formula; space group; system; theory; remark; result
surface reaction Mo(OH)_ads → MoO_ads + H_ads on single-crystal Mo(321); -; -; optB88-vdW//rev-vdW-DF2; this method puts whole depositions too far uphill; ΔE_rxn (species adsorbed separately) -1.20 eV
Cl⁻ + PbCl3⁺ ion-pair channel of gas-phase PbCl4 under electron impact; -; -; B2GP-PLYP-D3(BJ)//ωB97X-D3(BJ); not checked against measurements; thermodynamic threshold energy at 0 K 8.23 eV
hydroxylated (101) face of α-cristobalite SiO2 with 4.9 OH nm⁻² present as single silanols; -; "band of the Si-O stretch of OH bonded to Si (mixed with the bend of OH bonded to Si; motion of the slab's own bonds; 3 modes per cell) at the reacting site before the step O-H* + MoOCl4 → O-MoOCl3* + HCl, cell area 1.6 nm²"; r2SCAN+rVV10; such values missed their lab check in r2SCAN+rVV10; harmonic freq. (intensity-weighted avg.) 913 cm⁻¹
rutile polymorph of TiO2; -; film with -1% biaxial strain in the (001) plane, P42/mnm symmetry, ideal rutile frame with a ≤ b, single-domain state at constant strain and 0 K; LDA; "the same calculation in r2SCAN+rVV10 missed its lab check; undoped rutile TiO2 comes out much too soft"; "large-signal out-of-plane permittivity over ±1 MV/cm 230; through-thickness polarization induced by a 1 MV/cm field 20.28 μC/cm²; stored energy density at an out-of-plane field of 1 MV/cm 9.55 J/cm³"
surface reaction CH2NH2_ads → CH2NH_ads + H_ads on single-crystal Cu(111); -; -; RPBE//rev-vdW-DF2; not checked against measurements; ΔE_rxn (species adsorbed separately) 0.01 eV
Al,Si-codoped m-ZrO2 (P21/c), 6.25% Al and 3.12% Si per cation site, compensating V_O on 1.56% of O sites; -; unstressed, disorder represented by a single Zr29Al2SiO63 quasirandom cell; PBEsol; -; "orientationally averaged static dielectric constant, clamped cell 19.6; smallest eigenvalue of the static ε_r tensor at zero strain change 17.2; intermediate principal value of the clamped static dielectric tensor 19.5; highest principal component of the static clamped-strain permittivity 22.1"
the gas-phase ion-pair formation e⁻ + CClBr2 → CClBr⁺ + Br⁻ + e⁻; -; -; B2GP-PLYP-D3(BJ)//ωB97X-D3(BJ); not checked against measurements; thermodynamic threshold energy at 0 K 7.91 eV
the aqueous cleavage of the Si-O bond of Si(CH2NH2)(OH)2-OSiH3 (a cluster model of a low-k film or a silane's monolayer) by F⁻; -; 3 further explicit waters, etchant at 1 mol/L, associative path; LC-ωPBE-D3(BJ)/SMD//B3LYP-D4; "this method missed its lab check; the change with temperature is unreliable"; per-bond log10 TST rate (rate in s⁻¹) for 1 M etchant at T = 80 °C 3.9
AuSn; P63/mmc; glide on (01-11) with slip vector 1/3[2-1-10], cut between adjacent atomic planes with a spacing of 1.30 Å; RPBE on r2SCAN geometries; not checked against measurements; unstable SFE with both in-plane and out-of-plane relaxation 265 mJ/m²
transition state in the aqueous cleavage of the Si-O bond of Si(CH3)(OH)2-OSi(OH)3 (a cluster model of a low-k organosilicate) by water (helped by H3PO4); -; "3 further explicit waters, etchant at 1 mol/L, direct path with no adduct; at this point: Si-O forms, Si-O breaks and 2 H transfers"; ωB97M-V/SMD//B3LYP-D4; -; "Si–O(leaving group) Wiberg bond index 0.42; IAO-derived charge of the silicon center 1.78 e; leaving-oxygen IAO charge -0.91 e; WBI(Si–O, forming) 0.37"
atomic H on the Co/Si-terminated CoSi(100) surface; -; the most weakly bound atom of an adsorbed layer of 10.3 H atoms/nm² (8 per cell), with the others left on the surface, most stable site; rev-vdW-DF2; metastable, as a structure with two adatoms bonded lies lower; "maximum displacement of a substrate atom due to all H atoms in the supercell 0.13 Å; elastic energy stored in the cell's host lattice by all its hydrogen atoms 0.31 eV"
Mn5Si3-type Zr5Si3; -; -; rev-vdW-DF2; -; enthalpy of formation at 298 K (harmonic approximation) -0.823 eV atom⁻¹
amorphous indium-zinc oxide (1:3 In:Zn); -; "Zn atom (bonded to 4 O; 2.24 Å from the defect) at an O vacancy (charge 0; the missing O was bonded to 1 In and 3 Zn; nearest metals Zn at 1.7 Å, In at 1.9 Å, Zn at 1.9 Å, Zn at 2.2 Å and Zn at 3.0 Å)"; r2SCAN; "not checked against measurements; a learned potential made the glass; it may ionize in a larger cell; with the core hole its sign may differ"; "initial-state Zn 1s core-level binding energy shift relative to the Zn average in the defect-free film 0.14 eV; initial-state zinc 1s core-electron binding energy minus that of the same atom without the defect -0.16 eV"
the gas-phase reaction SbH2(NHtBu) → SbH + tBuNH2; -; -; transition-state theory on r2SCAN-D4//PBE0-D3(BJ); "not checked against measurements; the products need a change of spin"; "log10 of the first-order rate coefficient at the high-pressure limit, in s⁻¹, at 200 °C -4.7; log10 of the first-order rate coefficient at the high-pressure limit, in s⁻¹, at 300 °C -1.5; log10 of the first-order rate coefficient at the high-pressure limit, in s⁻¹, at 400 °C 0.7"
Al–O bond cleavage in Al(OH)F(H2O)-OAl(OH)2(H2O) (a cluster model of Al2O3) by OH⁻ in aqueous solution; -; reactants plus 3 explicit H2O, etchant conc. 1 M, hydrolysis route; r2SCAN-D4/SMD//B3LYP-D4; "this method missed its lab check; includes the metal's uptake of water; the metal may hold too few waters; forms with a further bridge, which can be much lower, were left out"; "Gibbs free energy of the reactant complex relative to the separated reactants at 25 °C -69.9 kJ mol⁻¹; transition-state Gibbs energy with respect to the separated reactants (Al–O scission, 25 °C) -40.7 kJ mol⁻¹; product-complex free energy at 25 °C, referenced to the free reactants -58.8 kJ mol⁻¹"
Σ19 (331)[1-10] symmetric tilt grain boundary in rock-salt TiN; -; -; r2SCAN; not checked against measurements; "excess energy of the grain boundary per unit area 2.339 J/m^2; excess volume per area, ΔV/A 0.51 Å"
intermediate (INT) along the aqueous-phase pathway for Al–N bond breaking by F⁻ in the Al(OH)2(H2O)-NHAl(OH)2(H2O) cluster model of AlN; -; "3 further explicit waters, etchant at 1 mol/L, a path on which the metal first binds the new group; at this point: with the bond whole and a new group other than water on the metal"; B3LYP-D4/C-PCM; -; "r(Al–N_leaving) 1.905 Å; new-bond length d(Al–F) 1.712 Å; bond angle between the newly attached and departing groups 107 °"
Lu3BC3; Cmcm; r2SCAN-relaxed structure, a < b < c; PBEsol; -; G/A (ballistic) across (111) 0.180 ×10¹⁵ S/m²
the aqueous cleavage of the Si-O bond of Si(OSiH3)F2-OSiH3 (a cluster model of SiO2) by HF; -; 2 further explicit waters, etchant at 1 mol/L, associative path; PBE0-D3(BJ)/SMD//B3LYP-D4; this method missed its lab check; "Gibbs free energy of the reactant complex relative to the separated reactants at 25 °C 29.5 kJ mol⁻¹; Gibbs free energy of the first transition state (Si-F bond formation and H transfer) relative to the separated reactants at 25 °C 46.3 kJ mol⁻¹; ΔG of the first intermediate (adduct) vs. separated reactants at 25 °C 40.3 kJ mol⁻¹; ΔG(separated reactants → adduct Int2) at 25 °C 37.8 kJ mol⁻¹; product-complex free energy at 25 °C, referenced to the free reactants 46.2 kJ mol⁻¹"
Pt substituting for one Nb atom at a depth of 4.1 Å in Si-terminated NbSi2(10-12); -; -; rev-vdW-DF2; -; "vertical position of Pt above the clean surface's outermost atoms -4.20 Å; Pt offset from the lattice site 0.10 Å; d_min(Pt–Si) 2.63 Å; Bader net atomic charge Q(Pt) -1.04 e; maximum host-atom displacement 0.22 Å"
sinoite (Si2N2O); -; point defect Co_Si, global-minimum configuration found for each charge state; DD-r2SCAN; "the supercell may bias an open shell's anisotropy; not checked against measurements"; "slope of the defect formation energy versus biaxial strain in the (001) plane (tensile positive) for charge state 0 -102 meV/%; strain derivative of the defect formation energy under uniaxial tension along [100], charge state 0 -52 meV/%"
amorphous mixed oxide of indium, gallium and zinc in the atomic proportions 1:3:6; -; "Zn atom (neighbours O at 1.88, 1.93 and 2.00 Å; nearest metal Zn at 2.63 Å; 1.56 Å from the defect) at an O vacancy holding one H (charge 0; as H on metal; the missing O was bonded to 1 Ga and 3 Zn; nearest metals Zn at 1.6 Å, Zn at 1.7 Å, Zn at 1.8 Å, Zn at 3.5 Å and Zn at 3.5 Å)"; HSE06 on r2SCAN geometries; "not checked against measurements; a learned potential made the glass; the isotropic part lacks core polarization; this form is never the stable one in HSE06"; "a_iso(⁶⁷Zn) 65.2 MHz; ⁶⁷Zn hyperfine coupling A_xx (smallest-magnitude principal value) 52.6 MHz; intermediate-magnitude principal value of the ⁶⁷Zn hyperfine tensor 60.6 MHz; principal value of A(⁶⁷Zn) with the largest magnitude 82.3 MHz"
wurtzite AlN:Hf with 6.25% cation-site substitution and 2.08% of cation sites vacant for charge compensation; -; (0001) film, ε_xx = ε_yy = +2%, single SQS cell (Al44Hf3N48); r2SCAN+rVV10; -; "V per cation 21.84 Å3; c-to-a ratio 1.538; mean internal coordinate u 0.3919; (σ_xx + σ_yy)/2 with z along the plane normal, tensile positive 8.0 GPa"
AlF2 adsorbed on the (100) facet of RuAl with Al as the terminating layer; -; -; r2SCAN+rVV10//rev-vdW-DF2; the same calculation in rev-vdW-DF2 missed its lab check; formation energy, ΔE_form, using solid Al, HF gas and H2 gas as references -3.72 eV
Br-adsorbed Al(110) (θ = 17.8 Br/nm², initially adsorbate-free surface); -; reaction HBr(g) → Br(surface) + 1/2 H2(g), 0.90 nm² surface cell; RPBE//r2SCAN+rVV10; "r2SCAN+rVV10 missed its lab check; a rebuilt layer, which a real surface needn't reach"; average reaction energy from zero to this coverage -0.74 eV
LaNiZn; P-62m; crystal structure from r2SCAN; r2SCAN + SOC + Boltzmann transport with a constant relaxation time; the same calculation in r2SCAN missed its lab check on Hall coefficients for a constant mean free path; "ordinary low-field Hall coefficient R_H for B ∥ a at 295 K (negative for electrons) -2.28 ×10⁻¹⁰ m³/C; ordinary Hall coefficient R_0 in the low-field limit (T = 295 K, H ∥ c, negative for electrons) 1.65 ×10⁻¹⁰ m³/C; ordinary Hall effect (OHE) coefficient averaged over orientations at 295 K (weak field, negative for electrons) -0.967 ×10⁻¹⁰ m³/C"
a-InGaZnO4 at a low density of 5.53 g/cm³; -; O atom (bonded to 3 In and 1 Zn at 1.97 to 2.24 Å), sample 7, generated by quenching, no defect introduced; HSE06 on r2SCAN geometries; "such values missed their lab check; a learned potential made the glass"; C_Q(¹⁷O) -2.45 MHz
O vacancy near the interface of orthorhombic Hf0.5Zr0.5O2(100) on amorphous SiO2; -; 3.0 Å into the orthorhombic Hf0.5Zr0.5O2 from interface 1, total charge +1, reaction: H in the O vacancy → the vacancy + H on a nearby anion; HISS; "one path at one site in one model; not checked against measurements"; "forward energy barrier 3.10 eV; activation energy for the reverse reaction, E_a,r 1.23 eV; energy change of the reaction (products minus reactants) 1.87 eV"
zinc blende AlN with Hf on 12.5% of the cation sites and compensating vacancies on 4.17% of the cation sites; -; stress-free, one quasi-random Al40Hf6N48 cell; r2SCAN; not checked against measurements; unit-cell dimension a 4.432 Å
F replacing O in the TiN(001)/m-HfO2(010)/TiN(001) stack with 7.5 additional O per square nanometre; -; interface 1, 1.6 Å from the electrode's outermost plane, site bonded to 1 Hf and 1 Ti, 9.4×10¹³ /cm²; HSE06; one site in one model; "number of electrons transferred from the defect to the electrode (Bader) 0.35; fluorine Bader charge -0.78 e"
gas-phase dissociative electron attachment e⁻ + SiMe3(NCO) → SiMe3 + NCO⁻; -; -; CCSD(T)//ωB97X-D3(BJ); not checked against measurements; thermodynamic threshold energy at 0 K 1.81 eV
isolated Zn⁰–Pd⁰ atom pair; -; lowest potential curve found, separated-atom asymptote set to zero; scalar-relativistic PBE0; not checked against measurements; "energy relative to the separated atoms at R = 0.3 Å 8659.0 eV; energy relative to the separated atoms at R = 0.35 Å 5807.0 eV; energy relative to the separated atoms at R = 0.4 Å 4030.4 eV; energy relative to the separated atoms at R = 0.45 Å 2904.9 eV; energy relative to the separated atoms at R = 0.5 Å 2102.0 eV; energy relative to the separated atoms at R = 0.6 Å 1096.3 eV"